## trigonal ZnB4N4 (No. 164)
r2SCAN+rVV10 results
1550 nm reflectivity contrast between light polarizations: 84 points